Simulation summary

LiMgF3 (R3c) by DFT-r2SCAN => bulk modulus 83 GPa